| formula | space group | case | theory | result |
|---|---|---|---|---|
| pyrochlore Gd$_{2}$Ge$_{2}$O$_{7}$ | - | compare: structure | PBEsol against the same structure relaxed again | PBEsol total energy minus that of the lower structure in the attempt's report -25 meV per atom |
| LaInSb | P4/nmm | - | PBEsol | shear elastic modulus 14 GPa; Young modulus 39 GPa |